Calculations on antimony in the (001) face of silicon with the bromine chemical potential set to Δμ = −0.47 eV with VASP (PBE) yield a surface energy γ of 0.773 J m-2, a chemical potential for surface clearing of -0.938 eV, an avg. surface stress of -0.0959 N/m, a phase-boundary distance of 0.43 eV and a seg. energy of -1.66 eV.
With DFT-PBE, we obtain for LaTaN2 (P4/nmm, #129) a ρ of 9.17 g/cm^3, an E_coh of 6.81 eV atom⁻¹ and a N(EF) of 0.35 per eV per atom.
With DFT-r2SCAN, we obtain for Nb3NiSi3 (Immm, #71) an E_coh of 6.11 eV atom⁻¹ and a N(EF) of 0.229 per eV per atom.
With r²SCAN+rVV10, we obtain for LuPdPb (F-43m, #216) a ρ of 11.43 g/cm^3, a formation energy with respect to competing phases of 27 meV/atom, an E_coh of 4.77 eV atom⁻¹ and a N(EF) of 0.84 per eV per atom.
Calculations on Sc3ZnO (Pm-3m, #221) with DFT-r2SCAN yield a volume of 16 Å³ per atom.
With the free ion's multiplets, we obtain for YbHCl (P4/nmm, #129) a theoretical free-ion effective moment per f ion at room temperature of 0.00 Bohr magnetons.
With r²SCAN+rVV10, we obtain for Ca3La8N9H2 (P-1, #2) a volume of 18 Å³ per atom.
With r²SCAN+rVV10, we obtain for Na3YCl6 (sodium yttrium chloride) (P-31c, #163) a heat of formation of -2.4 eV atom⁻¹.
With VASP (PBEsol with hybrid band edges), we obtain for Ge, doped with 10^19.8 cm⁻³ Ga and 10^20.7 cm⁻³ Sn, grown at 900 °C a log10 hole carrier concentration (cm-3) of 19.80, a log10 of the compensating charge density in cm⁻³ of 12.51, a log₁₀ of the solute saturation concentration in cm⁻³ of 20.67 and a supersaturation in energy terms of -0.220 eV.
Calculations on the (001) surface of TlGaSi3As4 (C2/m) with HSE06, with the vacuum from r²SCAN+rVV10 yield a HSE06 ionization potential of 3.47 eV and an electron affinity χ calculated with HSE06 of 2.67 eV.
With a calculation of effective masses (r²SCAN on HSE06+D3's structure, without spin-orbit coupling), we obtain for Pb2HgO2Cl2 (C2/m) an average hole effective mass of 1.02 m0, a DOS effective mass of electrons mde of 0.57 m0, a lightest principal electron mass of 0.39 m0, a heaviest principal electron mass of 1.06 m0, an interband spacing to the next-higher band at the electron band edge of 0.81 eV and a m*_DOS,h of 0.99 m0.
With r²SCAN+rVV10, we obtain for LiMgCl3 (C2/m, #12) a volume of 20 Å³ per atom.